Simulation summary

1. Bi2K2RbCs3 (space group P3m1), neutral bismuth-site vacancy (VBi) (next to 5 Cs, 3 K and 3 Rb), 32-atom supercell: r²SCAN mean outward displacement of first-shell atoms from the defect site 0.164 Å, maximum host-atom displacement 0.352 Å